Formula & Case & Functional & Restoring force on the magnesium atom at t = 5.68 fs [eV/Å] & Restoring force on the magnesium atom at t = 11.53 fs [eV/Å] & Restoring force on the magnesium atom at t = 16.58 fs [eV/Å] & Restoring force on the magnesium atom at t = 22.86 fs [eV/Å] & Restoring force on the magnesium atom at t = 29.65 fs [eV/Å] & Restoring force on the magnesium atom at t = 36.03 fs [eV/Å] \\
\hline
initially bare MgO(100), then modified (O replaced by 2 Cl: 5.7 per nm²) & recoil ejection of Mg from the surface, kick along the outward normal to the Mg atom, which has 6 Mg-Cl bonds to the surface and lies 1.42 Å below the highest atom, 1.41 nm² cell at 0 K, one trajectory after a recoil of 11.52 eV & r2SCAN molecular dynamics & 1.49 & 1.57 & 1.51 & 2.63 & 3.55 & 3.08 \\